Simulation summary

* LiNbO3-type zinc metastannate in No. 161, +2% uniaxial strain along [11-20]: PBE0@PBE calculated band gap 3.69 eV; vs measured: unstrained ZnSnO3 (R3c): band gap = 3.4 eV
* SnZrS4, two-dimensional (2D) nanosheet, +1% biaxial strain in its plane: HSE06@PBE calculated band gap 1.17 eV